Simulation summary

TiSi5O12 (space group C2) was studied in derived from the study of a defect (r²SCAN, against HSE06's band edges), and from the study of self-trapping (r²SCAN, with the carrier's self-interaction removed), where its energy change on substituting a proton for a hole equals -1.74 eV.
Zn2TiO4 (space group I-42d) was studied in derived from the study of a defect (r²SCAN, against HSE06's band edges), and from the study of self-trapping (r²SCAN, with the carrier's self-interaction removed), where its energy change on substituting a proton for a hole equals -1.82 eV.